At the optB88-vdW on rev-vdW-DF2 geometries level, an ordered monolayer of the carboxylic acid C13H23F3O2 (R-COOH → RCOO* + ½ H2, R = 12,12,12-trifluorododecyl) on adsorbate-free TiN(100) (4.48 molecules per nm², 2 per cell) (remark: not checked against measurements; noisy by about 0.05 eV) shows a work function Φ of the uncoated substrate of 3.18 eV.

According to ωB97M-V/C-PCM//B3LYP-D4, the aqueous cleavage of the Ge-Ge bond of GeH3-GeH3 (a cluster model of germanium) by HF with H3O⁺ (3 further explicit waters, etchant at 1 mol/L, its parts already together, direct path with no adduct) (remark: this method missed its lab check) has a G(reactant complex) − G(separated reactants) at 25 °C of 49.8 kJ/mol and a Gibbs free energy of the product complex relative to the separated reactants at 25 °C of 29.9 kJ/mol.

According to HISS, N_O + F near the interface of amorphous HfO2 on amorphous In2O3 (0.6 Å into the amorphous In2O3 from interface 1) (remark: one site in one model; includes a wider rearrangement of the stack; the defect moves or rebonds away from this site; an unsure charge correction; its depth differs with its charge; not checked against measurements) has an energy released on binding a free F atom, with the defect in charge state +4 both before and after of 4.71 eV and an energy released on binding a free F atom, with the defect in charge state +3 both before and after of 4.65 eV.

At the r2SCAN ΔSCF on r2SCAN+rVV10 geometries level, an F atom (in F5Ta; bonded to Ta, and to Si of the surface) of reacted TaF5 (turned into ClF5Ta (with Cl from the slab, on Si)) on Si(100)-(2×1) with the dangling bond of every dimer atom saturated by one Cl (coverage 0.85 per nm²) (remark: its lab check passed, but had no case like this; other products may be lower) shows a binding energy Eb of the fluorine 1s level with respect to the vacuum level of the surface without adsorbates (calibrated to one measured line) of 692.19 eV.